{"compound": "CrVP2O8F2", "space_group": "P-1", "system": "neutral Cr-on-P antisite, 28-atom cell", "method": "MGGAC", "net magnetic moment of the simulation cell (spin only) [μ_B]": 7, "largest single-site spin moment (m_max) [μ_B]": 2.806}
{"compound": "AgCrTe2", "space_group": "R-3m", "system": "(11-20) surface, 5.9 Å film", "method": "r2SCAN", "electron work function [eV]": 5.04}
{"compound": "Ca2AgCu4As3", "space_group": "P-4m2, No. 115", "method": "HSE06", "electronic DOS in a window of about ±0.4 eV centered on the Fermi energy [states/eV per atom]": 0.212}
{"compound": "SrMgAu2Ge2", "space_group": "P-3m1, No. 164", "system": "(11-20)-oriented surface, 11.1 Å film", "method": "HSE06", "remark": "doubtful: it includes the strain energy of another functional's geometry", "E_surf [J/m2]": 0.86}
{"compound": "SrRuAlO6", "space_group": "P312, No. 149", "method": "LDA", "magnetization M [μB/atom]": 0.05}
{"compound": "In2Ga4Te5Se", "space_group": "Cm", "method": "rev-vdW-DF2", "volume per atom [A^3/atom]": 31.3}
{"compound": "Au2InSn", "space_group": "Pmmn, No. 59", "system": "(100)-oriented surface, 6.4 Å film", "method": "r²SCAN+SOC", "remark": "doubtful", "electronic DOS in a window of about ±0.2 eV centered on the Fermi energy [states/eV per atom]": 0.472}
{"compound": "Ti6In2N", "space_group": "P-3m1, No. 164", "system": "(10-10)-oriented surface, 20.4 Å film", "method": "r2SCAN", "E_surf [J/m2]": 1.71}